Computed values

| Compound | Symmetry | Case | measured | Functional | Remark | Result |
|---|---|---|---|---|---|---|
| InGa2AlSb4 | Cm | - | - | DFT (PBE) | - | aggregate compressional wave velocity VP 3.897 km/s; shear sound speed (polycrystalline) 2.241 km/s; elastic-constant Debye temperature TD 234.4 K |
| W3TeSe5 | - | two-dimensional structure | - | HSE06+D3(BJ)-ATM | doubtful | E_vac − E_VBM 5.2 eV |
| CuAl | P4/mmm | - | CuAl (body-centered orthorhombic): density 5.13 g/cm³ | DFT (PBE) | - | length of lattice vector a 2.810 angstrom; unit-cell edge length c 3.437 angstrom; mass density 5.540 g/cm³; average distance from each atom to its closest neighbor 2.627 angstrom; minimum atomic pair distance r_min 2.627 angstrom |
| Ta3B2 | P4/mbm | neutral vacant Ta site (Va_Ta) (12-fold site), 30-atom cell, B-rich | - | r2SCAN meta-GGA | doubtful: it includes the strain energy of another functional's geometry | ΔEf 2.3 eV |